Simulation summary

| Formula | Symmetry | System | Functional | Remark | Result |
|---|---|---|---|---|---|
| perovskite-phase CaTiO3 with 1 scandium and 1 tantalum co-substituted for titanium in every 8 formula units | - | most stable configuration found, fully relaxed cell, P1 symmetry | HSE06 on r2SCAN+rVV10 geometries | not checked against measurements | calculated band gap Eg 3.97 eV |
| bare Ge(111), with adatoms and rest atoms (2×2) | - | surface Ge atom (bonded to 3 Ge; 0.7 Å below the surface's top heavy atom; one of 3 alike) | PBEsol ΔSCF on r2SCAN+rVV10 geometries | the real surface's full reconstruction is left out; a 3p hole stands in for the 3d one | germanium 3d5/2 ionisation energy referred to the vacuum level and calibrated against one measured line 33.17 eV; Ge 3d5/2 binding energy shift relative to the substrate peak -0.69 eV |
| adsorbed CH3OH on Si-terminated TaSi2(10-12) | - | - | RPBE//rev-vdW-DF2 | the same calculation in rev-vdW-DF2 missed its lab check | energy of adsorption (negative = exothermic) -0.04 eV; formation energy w.r.t. CH4(g) + H2O(g) + H2(g) 1.24 eV |
| monoclinic HfO2 | P21/c | Sn on Hf's site next to a vacancy of O, on the O site with 3 Hf neighbours at a mean 2.08 Å, net spin 1 μB at charge +1 and 0 μB at charge 0 | DFT (r2SCAN) | one charge is never the lowest (negative U); the host also self-traps holes; such barriers missed their lab check, and real ones can be far lower | Eb,p (classical, CC diagram, q = 0 before capture) 0.13 eV; nonradiative hole capture barrier in the Marcus approximation, charge state 0 before capture 0.10 eV |